Computed values

According to r²SCAN+rVV10, an AlGaN2(110) slab in #33 has a surface energy of 2.4 J/m².
At the r2SCAN meta-GGA level, a S2Sb5Se5(101) slab in #12 shows a surface energy of 0.1 J/m².
At the r2SCAN meta-GGA level, an AgGaSSe(20-1) slab in #9 shows a surface energy of 0.4 J/m².
According to r2SCAN meta-GGA, a BaF6Mg2(111) slab in #62 has a surface energy of 0.7 J/m².
At the r2SCAN meta-GGA level, a LaN2OTa(010) slab in #69 shows a surface energy of 1.5 J/m².
At the r2SCAN meta-GGA level, a LiNb2O5(130) slab in #63 shows a surface energy of 0.9 J/m².
According to r2SCAN meta-GGA, the (211) surface of fcc Fe in Fm-3m (remark: perhaps lowered by a distortion) has a surface energy of 2.3 J/m². Experiment gives Fe (fcc, Fm-3m) a mean surface energy of 2.2 J/m².
At the r2SCAN meta-GGA level, an AlRhTh(11-20) slab in #189 shows a surface energy of 1.4 J/m².
At the r²SCAN+rVV10 level, a BaBi3Sr(010) slab in #52 shows a surface energy of 0.6 J/m².
According to r2SCAN meta-GGA, an Ag5Ba(30-31) slab in #191 has a surface energy of 0.7 J/m².
According to r2SCAN meta-GGA, a BiBr4O4Pr3(001) slab in #25 has a surface energy of 0.1 J/m².
According to r2SCAN meta-GGA, an OPb2Zr6(001) slab in #128 has a surface energy of 1.4 J/m².
According to r²SCAN+rVV10, the (21-30) surface of Zr5Sn3C in P63/mcm has a surface energy of 1.8 J/m².
According to r2SCAN meta-GGA, a B2Fe2Ir(100) slab in #127 has a surface energy of 2.6 J/m².
According to r2SCAN meta-GGA, the (02-21) surface of Mn4Fe3Al in R-3m has a surface energy of 1.8 J/m².
According to r²SCAN+rVV10, a stannite-type CuInS4Zn2(001) slab has a surface energy of 0.9 J/m².
At the r2SCAN meta-GGA level, an InLu4N3(10-10) slab in #194 shows a surface energy of 1.4 J/m².
At the r2SCAN meta-GGA level, an InO6RuSr2(010) slab in #14 shows a surface energy of 1.4 J/m².
According to r²SCAN+rVV10, the (310) surface of InAl2N3 in Cmc21 has a surface energy of 2.3 J/m².
According to r2SCAN meta-GGA, an Au3GaPd4(116) slab in #139 has a surface energy of 1.3 J/m².
At the r²SCAN+rVV10 level, an Al2SrTe4(110) slab in #97 shows a surface energy of 0.4 J/m².
According to r2SCAN meta-GGA, a Ba2Lu2O5(211) slab in #46 has a surface energy of 1.0 J/m².
At the r2SCAN meta-GGA level, a Mg6Cu16Si7-type Ge7Ni16Ta6(100) slab (no spin) shows a surface energy of 2.2 J/m².
At the r2SCAN meta-GGA level, a Li8Pb3(01-12) slab in #166 shows a surface energy of 0.6 J/m².
At the r2SCAN meta-GGA level, the (20-21) surface of LaNiIn in P-62m (no spin) shows a surface energy of 1.0 J/m².
At the r2SCAN meta-GGA level, a Ge2InY2(301) slab in #127 shows a surface energy of 0.9 J/m².
At the r2SCAN meta-GGA level, a Mg2N3Nb(131) slab in #9 shows a surface energy of 1.3 J/m².
At the r2SCAN meta-GGA level, a GeNiO3(10-14) slab in #148 shows a surface energy of 1.3 J/m².
According to r2SCAN meta-GGA, a Ga2MgSc2(001) slab in #127 has a surface energy of 1.5 J/m².
At the r2SCAN meta-GGA level, a LaO6Rb3Sb2(0001) slab in #164 (remark: may be polar) shows a surface energy of 0.5 J/m².
According to r2SCAN meta-GGA, an Ag5Se3(01-1) slab in #2 has a surface energy of 0.2 J/m².
At the r2SCAN meta-GGA level, the (101) surface of CuMg7In8F40 in P-1 shows a surface energy of 0.7 J/m².